Simulation summary

compound	space group	system	functional	result
AgAlSe2	#33	temperature: 300	Boltzmann equation in r2SCAN+rVV10	directionally averaged lattice thermal conductivity κL at 300 K from the r2SCAN phonon BTE 0.61 W m⁻¹ K⁻¹; lowest principal lattice thermal conductivity at 300 K from the phonon Boltzmann equation with r2SCAN force constants 0.51 W m⁻¹ K⁻¹; ratio of κL in the most conductive direction to that in the least conductive at 300 K (Boltzmann transport, r²SCAN) 1.34; mean fractional phonon linewidth ⟨Γ/ω⟩ at T = 300 K from vdW-corrected r²SCAN 4.4 %; wave-like tunneling fraction of the lattice thermal conductivity at 300 K from r2SCAN with van der Waals corrections 22 %
InSiAsO6	#149	temperature: 300	Boltzmann equation in r2SCAN	directionally averaged lattice thermal conductivity κL at 300 K from the r2SCAN phonon BTE 21.12 W m⁻¹ K⁻¹; κ_lat along the lowest-conductivity axis (T = 300 K, r²SCAN) 17.7 W m⁻¹ K⁻¹; ratio of κL in the most conductive direction to that in the least conductive at 300 K (Boltzmann transport, r²SCAN) 1.29; r2SCAN BTE mode-averaged phonon linewidth normalized by frequency at 300 K 0.74 %; relative coherence contribution to the lattice thermal conductivity at 300 K (BTE, r2SCAN) 0.92 %
Al4Ge3O12	#12	temperature: 300	Boltzmann equation in r2SCAN	directionally averaged lattice thermal conductivity κL at 300 K from the r2SCAN phonon BTE 23.90 W m⁻¹ K⁻¹; κ_lat along the lowest-conductivity axis (T = 300 K, r²SCAN) 14.9 W m⁻¹ K⁻¹; ratio of κL in the most conductive direction to that in the least conductive at 300 K (Boltzmann transport, r²SCAN) 2.56; r2SCAN BTE mode-averaged phonon linewidth normalized by frequency at 300 K 0.83 %; relative coherence contribution to the lattice thermal conductivity at 300 K (BTE, r2SCAN) 2.30 %
HfAl4C4	#166	temperature: 300	Boltzmann equation in r2SCAN	directionally averaged lattice thermal conductivity κL at 300 K from the r2SCAN phonon BTE 19.51 W m⁻¹ K⁻¹; κ_lat along the lowest-conductivity axis (T = 300 K, r²SCAN) 8.56 W m⁻¹ K⁻¹; r2SCAN anisotropy ratio (max/min) of the lattice thermal conductivity κL at 300 K 2.9; mean fractional phonon linewidth ⟨Γ/ω⟩ at T = 300 K from r²SCAN 1.0 %; relative coherence contribution to the lattice thermal conductivity at 300 K (BTE, r2SCAN) 1.46 %
NaZnGa3As2Se2	#156	temperature: 300	Boltzmann equation in r2SCAN	directionally averaged lattice thermal conductivity κL at 300 K from the r2SCAN phonon BTE 4.01 W m⁻¹ K⁻¹; κ_lat along the lowest-conductivity axis (T = 300 K, r²SCAN) 1.36 W m⁻¹ K⁻¹; r2SCAN anisotropy ratio (max/min) of the lattice thermal conductivity κL at 300 K 3.9; mean fractional phonon linewidth ⟨Γ/ω⟩ at T = 300 K from r²SCAN 1.4 %; relative coherence contribution to the lattice thermal conductivity at 300 K (BTE, r2SCAN) 2.91 %
Tl3GeTe3	#148	temperature: 300	Boltzmann equation in r2SCAN+rVV10	directionally averaged lattice thermal conductivity κL at 300 K from the r2SCAN phonon BTE 0.25 W m⁻¹ K⁻¹; lowest principal lattice thermal conductivity at 300 K from the phonon Boltzmann equation with r2SCAN force constants 0.21 W m⁻¹ K⁻¹; ratio of κL in the most conductive direction to that in the least conductive at 300 K (Boltzmann transport, r²SCAN) 1.30; r2SCAN BTE mode-averaged phonon linewidth normalized by frequency at 300 K 6.87 %; relative coherence contribution to the lattice thermal conductivity at 300 K (BTE, r2SCAN) 39.27 %
MgGa2GeN4	#31	temperature: 300	Boltzmann equation in r2SCAN	directionally averaged lattice thermal conductivity κL at 300 K from the r2SCAN phonon BTE 92.95 W m⁻¹ K⁻¹; κ_lat along the lowest-conductivity axis (T = 300 K, r²SCAN) 88.1 W m⁻¹ K⁻¹; ratio of κL in the most conductive direction to that in the least conductive at 300 K (Boltzmann transport, r²SCAN) 1.12; r2SCAN BTE mode-averaged phonon linewidth normalized by frequency at 300 K 0.43 %; relative coherence contribution to the lattice thermal conductivity at 300 K (BTE, r2SCAN) 0.18 %
MnAlSi	#107	temperature: 300, grain: 20	Boltzmann equation in r2SCAN+rVV10	directionally averaged lattice thermal conductivity κL at 300 K from the r2SCAN phonon BTE 37.14 W m⁻¹ K⁻¹; lowest principal lattice thermal conductivity at 300 K from the phonon Boltzmann equation with r2SCAN force constants 33.25 W m⁻¹ K⁻¹; ratio of κL in the most conductive direction to that in the least conductive at 300 K (Boltzmann transport, r²SCAN) 1.18; r2SCAN BTE mode-averaged phonon linewidth normalized by frequency at 300 K 0.48 %; relative coherence contribution to the lattice thermal conductivity at 300 K (BTE, r2SCAN) 0.35 %; average lattice thermal conductivity at 300 K for a grain size of 20 nm (r2SCAN+rVV10) 14.6 W m⁻¹ K⁻¹
BiCdTeI3	P3m1	temperature: 300	Boltzmann equation in r2SCAN+rVV10	directionally averaged lattice thermal conductivity κL at 300 K from the r2SCAN phonon BTE 1.14 W m⁻¹ K⁻¹; lowest principal lattice thermal conductivity at 300 K from the phonon Boltzmann equation with r2SCAN force constants 0.35 W m⁻¹ K⁻¹; ratio of κL in the most conductive direction to that in the least conductive at 300 K (Boltzmann transport, r²SCAN) 4.42; r2SCAN BTE mode-averaged phonon linewidth normalized by frequency at 300 K 4.59 %; relative coherence contribution to the lattice thermal conductivity at 300 K (BTE, r2SCAN) 6.73 %
Sr3YBi3	#198	temperature: 300	Boltzmann equation in r2SCAN+rVV10	directionally averaged lattice thermal conductivity κL at 300 K from the r2SCAN phonon BTE 0.94 W m⁻¹ K⁻¹; lowest principal lattice thermal conductivity at 300 K from the phonon Boltzmann equation with r2SCAN force constants 0.94 W m⁻¹ K⁻¹; ratio of κL in the most conductive direction to that in the least conductive at 300 K (Boltzmann transport, r²SCAN) 1.00; r2SCAN BTE mode-averaged phonon linewidth normalized by frequency at 300 K 1.72 %; relative coherence contribution to the lattice thermal conductivity at 300 K (BTE, r2SCAN) 20.75 %
ScAlO3	#160	temperature: 300, grain: 20	Boltzmann equation in r2SCAN	directionally averaged lattice thermal conductivity κL at 300 K from the r2SCAN phonon BTE 21.26 W m⁻¹ K⁻¹; lowest principal lattice thermal conductivity at 300 K from the phonon Boltzmann equation with r2SCAN force constants 18.62 W m⁻¹ K⁻¹; ratio of κL in the most conductive direction to that in the least conductive at 300 K (Boltzmann transport, r²SCAN) 1.21; r2SCAN BTE mode-averaged phonon linewidth normalized by frequency at 300 K 1.50 %; relative coherence contribution to the lattice thermal conductivity at 300 K (BTE, r2SCAN) 1.00 %; direction-averaged κL (r2SCAN, 300 K, 20 nm grains) 7.6 W m⁻¹ K⁻¹
MoO3	R-3	temperature: 300	Boltzmann equation in r2SCAN	directionally averaged lattice thermal conductivity κL at 300 K from the r2SCAN phonon BTE 4.21 W m⁻¹ K⁻¹; lowest principal lattice thermal conductivity at 300 K from the phonon Boltzmann equation with r2SCAN force constants 4.18 W m⁻¹ K⁻¹; ratio of κL in the most conductive direction to that in the least conductive at 300 K (Boltzmann transport, r²SCAN) 1.02; r2SCAN BTE mode-averaged phonon linewidth normalized by frequency at 300 K 1.94 %; relative coherence contribution to the lattice thermal conductivity at 300 K (BTE, r2SCAN) 15.16 %
Cu3Au3Nb2Se8	R3m	temperature: 300	Boltzmann equation in r2SCAN	directionally averaged lattice thermal conductivity κL at 300 K from the r2SCAN phonon BTE 0.57 W m⁻¹ K⁻¹; lowest principal lattice thermal conductivity at 300 K from the phonon Boltzmann equation with r2SCAN force constants 0.54 W m⁻¹ K⁻¹; ratio of κL in the most conductive direction to that in the least conductive at 300 K (Boltzmann transport, r²SCAN) 1.20; r2SCAN BTE mode-averaged phonon linewidth normalized by frequency at 300 K 4.50 %; relative coherence contribution to the lattice thermal conductivity at 300 K (BTE, r2SCAN) 14.80 %
MgAl2SiN4	I-42m	temperature: 300, grain: 20	Boltzmann equation in r2SCAN	directionally averaged lattice thermal conductivity κL at 300 K from the r2SCAN phonon BTE 123.58 W m⁻¹ K⁻¹; lowest principal lattice thermal conductivity at 300 K from the phonon Boltzmann equation with r2SCAN force constants 119.03 W m⁻¹ K⁻¹; ratio of κL in the most conductive direction to that in the least conductive at 300 K (Boltzmann transport, r²SCAN) 1.06; r2SCAN BTE mode-averaged phonon linewidth normalized by frequency at 300 K 0.23 %; relative coherence contribution to the lattice thermal conductivity at 300 K (BTE, r2SCAN) 0.15 %; direction-averaged κL (r2SCAN, 300 K, 20 nm grains) 20.7 W m⁻¹ K⁻¹
Ag2GeO3	#19	temperature: 300	Boltzmann equation in r2SCAN	directionally averaged lattice thermal conductivity κL at 300 K from the r2SCAN phonon BTE 1.43 W m⁻¹ K⁻¹; lowest principal lattice thermal conductivity at 300 K from the phonon Boltzmann equation with r2SCAN force constants 1.17 W m⁻¹ K⁻¹; ratio of κL in the most conductive direction to that in the least conductive at 300 K (Boltzmann transport, r²SCAN) 1.40; mean fractional phonon linewidth ⟨Γ/ω⟩ at T = 300 K from r²SCAN 4.2 %; off-diagonal share of κ_lat at 300 K with the r2SCAN meta-GGA 27 %
Sn3SeS2	#62	temperature: 300	Boltzmann equation in r2SCAN+rVV10	directionally averaged lattice thermal conductivity κL at 300 K from the r2SCAN phonon BTE 1.65 W m⁻¹ K⁻¹; lowest principal lattice thermal conductivity at 300 K from the phonon Boltzmann equation with r2SCAN force constants 1.11 W m⁻¹ K⁻¹; ratio of κL in the most conductive direction to that in the least conductive at 300 K (Boltzmann transport, r²SCAN) 2.27; r2SCAN BTE mode-averaged phonon linewidth normalized by frequency at 300 K 2.12 %; relative coherence contribution to the lattice thermal conductivity at 300 K (BTE, r2SCAN) 10.88 %